Computed values

Compound; Space group; Method; Result; experiment
NiFe2O4; P4122; r2SCAN+U; "mass density 5.34 g/cm³; decomposition energy ΔEd (compound minus competing phases) -32 meV/atom"; NiFe2O4 (spinel, Fd-3m): density = 5.37 g/cm³ (X-ray density)
thorium silicate (ThSiO₄); I4₁/amd; r2SCAN+rVV10; "mass density 6.70 g/cm³; decomposition energy ΔEd (compound minus competing phases) -17 meV/atom; cohesion energy 7.43 eV atom⁻¹"; density = 6.696 g/cm³ (thorite, X-ray)
O₆RbScSe₂; R3̄; r2SCAN; "mass density 3.88 g/cm³; cohesion energy 4.49 eV atom⁻¹"; -
Sc4Ga3Sn; Imm2; r2SCAN; "mass density 5.05 g/cm³; decomposition energy ΔEd (compound minus competing phases) 28 meV/atom; cohesion energy 4.15 eV atom⁻¹; DOS at the Fermi level 0.76 per eV per atom"; -
AsSc₃Se₂; C2/c; r2SCAN; "mass density 4.98 g/cm³; decomposition energy ΔEd (compound minus competing phases) 5 meV/atom; cohesion energy 5.12 eV atom⁻¹; DOS at the Fermi level 0.48 per eV per atom"; -
O₆P₂V; C2/c; r2SCAN+U; mass density 3.30 g/cm³; -
cubic NaO₃W; -; r2SCAN; "mass density 7.27 g/cm³; decomposition energy ΔEd (compound minus competing phases) 4 meV/atom; cohesion energy 5.80 eV atom⁻¹; DOS at the Fermi level 0.19 per eV per atom"; -
Fe₉Ge₂Zn; P4/mmm; r2SCAN; "mass density 8.18 g/cm³; decomposition energy ΔEd (compound minus competing phases) 10 meV/atom; cohesion energy 4.32 eV atom⁻¹; DOS at the Fermi level 0.47 per eV per atom"; -